Simulation summary

Crystal & System & Method & Result \\
\hline
hydroxyl-covered (0001) plane of α-phase Al$_{2}$O$_{3}$ with 15.3 × 10¹⁴ bridging OH groups per cm² & ordered monolayer of the aminosilane C16H34F3NSi (O-H* + R-SiMe2(NMe2) → O-SiMe2R* + HNMe2, R = 12,12,12-trifluorododecyl), 3.41 molecules per nm², 2 per cell & rev-vdW-DF2 & gauche defect count of the molecular tails 1 per cell; number of adsorbate–surface bonds averaged over the molecules 1 per molecule; average Si–O bond length (molecule–surface) 1.69 Å \\
bare AlN(10-10) & ordered monolayer of the sulfonic acid C12H26O3S (R-SO3H → RSO3* + H*, R = dodecyl, H* on a surface anion), 2.59 molecules per nm², 2 per cell & rev-vdW-DF2 & gauche defect count of the molecular tails 0 per cell; number of adsorbate–surface bonds averaged over the molecules 2 per molecule; average O–Al bond length (molecule–surface) 1.87 Å \\